Calculations on Au3LaCa2 (#123) with r2SCAN meta-GGA yield an electrons per atom (filled shells, La 5d) of 2.4, a band centre from the Fermi level (filled shells, La 5d) of -2.53 eV, an electrons per atom (filled shells, La 4f) of 0.2, a band centre from the Fermi level (filled shells, La 4f) of -2.28 eV, an electrons per atom (filled shells, Au 5d) of 9.7 and a band centre from the Fermi level (filled shells, Au 5d) of -4.78 eV.
Calculations on Fe7Pt (Im-3m) with r2SCAN meta-GGA yield an electrons per atom (filled shells, Fe 3d) of 6.7, a band centre from the Fermi level (filled shells, Fe 3d) of -2.53 eV, an electrons per atom (filled shells, Pt 5d) of 8.9 and a band centre from the Fermi level (filled shells, Pt 5d) of -4.66 eV.
Calculations on Co3ScP2 (#12) with r2SCAN meta-GGA yield an electrons per atom (filled shells, Sc 3d) of 2.0, a band centre from the Fermi level (filled shells, Sc 3d) of -2.85 eV, an electrons per atom (filled shells, Co 3d) of 8.0, a band centre from the Fermi level (filled shells, Co 3d) of -2.15 eV, an electrons per atom (filled shells, P 3p) of 3.8 and a band centre from the Fermi level (filled shells, P 3p) of -5.30 eV.
With r2SCAN meta-GGA, we obtain for Ga4AuSc5 (#123) an electrons per atom (filled shells, Sc 3d) of 1.9, a band centre from the Fermi level (filled shells, Sc 3d) of -2.18 eV, an electrons per atom (filled shells, Au 5d) of 9.6, a band centre from the Fermi level (filled shells, Au 5d) of -5.31 eV, an electrons per atom (filled shells, Ga 4s) of 1.2 and a band centre from the Fermi level (filled shells, Ga 4s) of -6.82 eV.
Calculations on IrTe2 (iridium ditelluride) (#205) with r2SCAN meta-GGA yield an electrons per atom (filled shells, Ir 5d) of 8.0, a band centre from the Fermi level (filled shells, Ir 5d) of -3.52 eV, an electrons per atom (filled shells, Te 5s) of 1.8, a band centre from the Fermi level (filled shells, Te 5s) of -12.68 eV, an electrons per atom (filled shells, Te 5p) of 4.0 and a band centre from the Fermi level (filled shells, Te 5p) of -4.69 eV.
With r2SCAN meta-GGA, we obtain for NiAs-type PbPt an electrons per atom (filled shells, Pt 5d) of 9.0, a band centre from the Fermi level (filled shells, Pt 5d) of -3.26 eV, an electrons per atom (filled shells, Pb 6s) of 1.7, a band centre from the Fermi level (filled shells, Pb 6s) of -8.69 eV, an electrons per atom (filled shells, Pb 6p) of 2.3 and a band centre from the Fermi level (filled shells, Pb 6p) of -3.49 eV.
Calculations on La2MgAg4Ga3 (P-4m2) with r2SCAN meta-GGA yield an electrons per atom (filled shells, La 5d) of 2.1, a band centre from the Fermi level (filled shells, La 5d) of -1.93 eV, an electrons per atom (filled shells, La 4f) of 0.1, a band centre from the Fermi level (filled shells, La 4f) of -1.48 eV, an electrons per atom (filled shells, Ag 4d) of 9.7 and a band centre from the Fermi level (filled shells, Ag 4d) of -5.22 eV.
Calculations on C13H20O2 (#9) with r²SCAN+rVV10 yield an electrons per atom (filled shells, C 2p) of 2.9, a band centre from the valence band top (filled shells, C 2p) of -4.47 eV, an electrons per atom (filled shells, H 1s) of 0.7, a band centre from the valence band top (filled shells, H 1s) of -4.89 eV, an electrons per atom (filled shells, O 2p) of 4.7 and a band centre from the valence band top (filled shells, O 2p) of -3.49 eV.
With r²SCAN+U+rVV10, we obtain for Fe2(C2O4)(HPO4)2·2H2O (P-1) an electrons per atom (filled shells, P 3p) of 1.1, a band centre from the valence band top (filled shells, P 3p) of -5.18 eV, an electrons per atom (filled shells, O 2p) of 5.0 and a band centre from the valence band top (filled shells, O 2p) of -3.13 eV.
Calculations on Pt3Co4 (#139) with r2SCAN meta-GGA yield an electrons per atom (filled shells, Co 3d) of 7.7, a band centre from the Fermi level (filled shells, Co 3d) of -2.85 eV, an electrons per atom (filled shells, Pt 5d) of 9.0 and a band centre from the Fermi level (filled shells, Pt 5d) of -3.75 eV.
Calculations on Sc2PdS (Cmcm) with r2SCAN meta-GGA yield an electrons per atom (filled shells, Sc 3d) of 1.8, a band centre from the Fermi level (filled shells, Sc 3d) of -2.68 eV, an electrons per atom (filled shells, Pd 4d) of 9.3, a band centre from the Fermi level (filled shells, Pd 4d) of -3.56 eV, an electrons per atom (filled shells, S 3p) of 4.8 and a band centre from the Fermi level (filled shells, S 3p) of -5.37 eV.
With r2SCAN meta-GGA, we obtain for Zn2AuCu (#59) an electrons per atom (filled shells, Cu 3d) of 9.8, a band centre from the Fermi level (filled shells, Cu 3d) of -3.12 eV, an electrons per atom (filled shells, Au 5d) of 9.8, a band centre from the Fermi level (filled shells, Au 5d) of -5.47 eV, an electrons per atom (filled shells, Zn 3d) of 10 and a band centre from the Fermi level (filled shells, Zn 3d) of -7.87 eV.
Calculations on Mg2HfZr9 (P4/mmm) with r2SCAN meta-GGA yield an electrons per atom (filled shells, Hf 5d) of 3.0, a band centre from the Fermi level (filled shells, Hf 5d) of -1.50 eV, an electrons per atom (filled shells, Zr 4d) of 3.2 and a band centre from the Fermi level (filled shells, Zr 4d) of -1.30 eV.
Calculations on In2Pd8Sb (#12) with r2SCAN meta-GGA yield an electrons per atom (filled shells, Sb 5s) of 1.5, a band centre from the Fermi level (filled shells, Sb 5s) of -10.32 eV, an electrons per atom (filled shells, Sb 5p) of 3.1 and a band centre from the Fermi level (filled shells, Sb 5p) of -4.60 eV.
With r2SCAN meta-GGA, we obtain for GaSc4O (#63) an electrons per atom (filled shells, O 2p) of 4.9 and a band centre from the Fermi level (filled shells, O 2p) of -6.99 eV.
With r2SCAN meta-GGA, we obtain for SnScF7 (#4) an electrons per atom (filled shells, F 2p) of 5.6 and a band centre from the valence band top (filled shells, F 2p) of -1.78 eV.
Calculations on Al3TiSc2 (#74) with r2SCAN meta-GGA yield an electrons per atom (filled shells, Sc 3d) of 2.0, a band centre from the Fermi level (filled shells, Sc 3d) of -1.89 eV, an electrons per atom (filled shells, Ti 3d) of 3.0, a band centre from the Fermi level (filled shells, Ti 3d) of -1.60 eV, an electrons per atom (filled shells, Al 3p) of 2.4 and a band centre from the Fermi level (filled shells, Al 3p) of -2.90 eV.
Calculations on La2Ni3AgSn4 (P-4m2) with r2SCAN meta-GGA yield an electrons per atom (filled shells, Ag 4d) of 9.7, a band centre from the Fermi level (filled shells, Ag 4d) of -5.40 eV, an electrons per atom (filled shells, Sn 5s) of 1.4, a band centre from the Fermi level (filled shells, Sn 5s) of -7.67 eV, an electrons per atom (filled shells, Sn 5p) of 2.9 and a band centre from the Fermi level (filled shells, Sn 5p) of -2.79 eV.
Calculations on Sr2Pt7GaP3 (I-4m2) with r2SCAN meta-GGA yield an electrons per atom (filled shells, P 3p) of 3.8 and a band centre from the Fermi level (filled shells, P 3p) of -4.66 eV.
With r2SCAN meta-GGA, we obtain for MgWPt6 (Fm-3m) an electrons per atom (filled shells, W 5d) of 4.8, a band centre from the Fermi level (filled shells, W 5d) of -3.90 eV, an electrons per atom (filled shells, Pt 5d) of 9.0 and a band centre from the Fermi level (filled shells, Pt 5d) of -3.95 eV.
With r2SCAN meta-GGA, we obtain for In8PdSc2 (#123) an electrons per atom (filled shells, Sc 3d) of 2.0, a band centre from the Fermi level (filled shells, Sc 3d) of -1.85 eV, an electrons per atom (filled shells, Pd 4d) of 9.3, a band centre from the Fermi level (filled shells, Pd 4d) of -3.91 eV, an electrons per atom (filled shells, In 5s) of 1.1 and a band centre from the Fermi level (filled shells, In 5s) of -5.88 eV.
Calculations on Ga2Ir2La3 (#57) with r2SCAN meta-GGA yield an electrons per atom (filled shells, La 5d) of 2.1, a band centre from the Fermi level (filled shells, La 5d) of -2.31 eV, an electrons per atom (filled shells, La 4f) of 0.2, a band centre from the Fermi level (filled shells, La 4f) of -1.75 eV, an electrons per atom (filled shells, Ir 5d) of 8.0 and a band centre from the Fermi level (filled shells, Ir 5d) of -2.58 eV.
Calculations on ordered Ta0.5Nb0.5Ga (#26) with r2SCAN meta-GGA yield an electrons per atom (filled shells, Ga 4p) of 2.3 and a band centre from the Fermi level (filled shells, Ga 4p) of -3.65 eV.
With r²SCAN+rVV10, we obtain for ThLiKS3 (#63) an electrons per atom (filled shells, K 3p) of 6.0, a band centre from the valence band top (filled shells, K 3p) of -12.44 eV, an electrons per atom (filled shells, Th 6d) of 2.3, an electrons per atom (filled shells, Th 5f) of 0.7, a band centre from the valence band top (filled shells, Th 5f) of -0.72 eV and an electrons per atom (filled shells, S 3p) of 4.9.